Task: estimate the r²SCAN result for hafnium silicon selenide (HfSiSe) in P4/nmm, No. 129.
Answer: mass per unit volume 8.23 g/cc, formation energy ΔEcp relative to the most competing phases -38 meV atom⁻¹, atomization energy per atom 5.65 eV/atom and electronic DOS g(EF) 0.16 per eV per atom
Experiment gives HfSiSe (P4/nmm) a density of 8.65 g/cm³ (tetragonal, X-ray density).

Q: What does r²SCAN give for Li₉N₃₀Ti₂₀ in C2, No. 5?
A: The mass per unit volume is 4.26 g/cc, the formation energy ΔEcp relative to the most competing phases is 82 meV atom⁻¹ and the atomization energy per atom is 5.80 eV/atom.

Task: estimate the r²SCAN result for Ge₁₁O₄₈PbTi₁₂ in Cmmm, No. 65.
Answer: mass per unit volume 5.35 g/cc and formation energy ΔEcp relative to the most competing phases 26 meV atom⁻¹

Q: What does r2SCAN+rVV10 give for Zn5Si28P4 in P2/m?
A: The mass per unit volume is 2.64 g/cc, the formation energy ΔEcp relative to the most competing phases is 77 meV atom⁻¹ and the atomization energy per atom is 4.26 eV/atom.

Q: What does r2SCAN+rVV10 give for VS in P63/mmc?
A: The mass per unit volume is 4.46 g/cc, the formation energy ΔEcp relative to the most competing phases is -95 meV atom⁻¹ and the atomization energy per atom is 5.34 eV/atom.
Experiment gives it a density of 4.89 g/cm³ (hexagonal, theoretical density).

Task: estimate the r²SCAN result for C₄In₃Ta₆ in R3̄m, No. 166.
Answer: mass per unit volume 12.34 g/cc, formation energy ΔEcp relative to the most competing phases 25 meV atom⁻¹, atomization energy per atom 7.09 eV/atom and electronic DOS g(EF) 0.19 per eV per atom

Q: What does r²SCAN give for barringerite (diiron phosphide)?
A: The mass per unit volume is 7.21 g/cc, the formation energy ΔEcp relative to the most competing phases is 19 meV atom⁻¹, the atomization energy per atom is 4.54 eV/atom and the electronic DOS g(EF) is 0.45 per eV per atom.
As measured, it has a density of 6.9 g/cm³ (X-ray).

Task: estimate the r²SCAN result for rock-salt indium nitride.
Answer: mass per unit volume 8.48 g/cc and atomization energy per atom 3.52 eV/atom
In experiments on InN (P63mc), the density is 6.88 g/cm³ and the cohesive energy is 3.86 eV per atom (heats of formation).

Task: estimate the r²SCAN result for Li11Ti5O16 in P-1.
Answer: mass per unit volume 3.36 g/cc, formation energy ΔEcp relative to the most competing phases 21 meV atom⁻¹ and atomization energy per atom 5.46 eV/atom

Q: What does r²SCAN give for AlLa₄Ni in F4̄3m, No. 216?
A: The mass per unit volume is 6.21 g/cc, the atomization energy per atom is 4.26 eV/atom and the electronic DOS g(EF) is 0.959 per eV per atom.

Task: estimate the r²SCAN result for PtHg2 in P4/mmm.
Answer: mass per unit volume 14.78 g/cc, formation energy ΔEcp relative to the most competing phases 19 meV atom⁻¹, atomization energy per atom 2.31 eV/atom and electronic DOS g(EF) 0.30 per eV per atom
When PtHg2 (P4/mmm) is measured, the density is 15.6 g/cm³ (PtHg2 type, tetragonal, calculated from lattice parameters).

Q: What does r²SCAN give for CuGa₂Ir in P4/mmm, No. 123?
A: The mass per unit volume is 12.10 g/cc, the formation energy ΔEcp relative to the most competing phases is 175 meV atom⁻¹, the atomization energy per atom is 4.37 eV/atom and the electronic DOS g(EF) is 0.36 per eV per atom.

Q: What does r²SCAN give for Ge₂ThY in Cmcm, No. 63?
A: The mass per unit volume is 7.53 g/cc, the formation energy ΔEcp relative to the most competing phases is 21 meV atom⁻¹, the atomization energy per atom is 5.38 eV/atom and the electronic DOS g(EF) is 0.37 per eV per atom.

Task: estimate the r2SCAN+D4 result for C₃Y₈ in R3̄m, No. 166.
Answer: mass per unit volume 4.52 g/cc, formation energy ΔEcp relative to the most competing phases 44 meV atom⁻¹ and electronic DOS g(EF) 0.66 per eV per atom

Q: What does r²SCAN give for HfMgN₂ in P3m1, No. 156?
A: The mass per unit volume is 7.71 g/cc, the formation energy ΔEcp relative to the most competing phases is 109 meV atom⁻¹ and the atomization energy per atom is 5.98 eV/atom.

Q: What does r²SCAN give for Ni15O14 in C2/m?
A: The mass per unit volume is 6.90 g/cc, the formation energy ΔEcp relative to the most competing phases is 40 meV atom⁻¹, the atomization energy per atom is 4.87 eV/atom and the electronic DOS g(EF) is 0.03 per eV per atom.